First-principles data

## CH₃OH* → CH₃* + OH* on Si-terminated Mo₅Si₃(110)
rev-vdW-DF2 results
remark: a structure isn't fully relaxed
C-O distance in the transition state (breaking bond): 2.30 Å
magnitude of the transition state's imaginary frequency (rigid slab): 222 cm-1
net Bader charge on the adsorbate in the transition state: -0.46 e
zero-point correction to the forward barrier: -0.17 eV

## CH₃OH* → CH₃* + OH* on CH₂CHCH₂/Mo(321) (CH₂CHCH₂ precoverage = 2.7 nm⁻²), 1.11 nm² cell
rev-vdW-DF2 results
remark: a structure isn't fully relaxed
C-O distance in the transition state (breaking bond): 2.12 Å
magnitude of the transition state's imaginary frequency (rigid slab): 221 cm-1
net Bader charge on the adsorbate in the transition state: -0.49 e
zero-point correction to the forward barrier: -0.14 eV

## dissociation of CH₃O* into CH₃* and O* on the Si-terminated HfSi(210) surface (lattice parameters b < c < a)
rev-vdW-DF2 results
remark: a structure isn't fully relaxed
C-O distance in the transition state (breaking bond): 1.96 Å
magnitude of the transition state's imaginary frequency (rigid slab): 478 cm-1
net Bader charge on the adsorbate in the transition state: -1.19 e
zero-point correction to the forward barrier: -0.12 eV

## the reaction HCHO* → CH2* + O* on Ir(111) precovered with 1.9 (EtCp) per nm², 1.61 nm² cell
rev-vdW-DF2 results
C-O distance in the transition state (breaking bond): 2.21 Å
magnitude of the transition state's imaginary frequency (rigid slab): 331 cm-1
net Bader charge on the adsorbate in the transition state: -0.82 e
zero-point correction to the forward barrier: -0.09 eV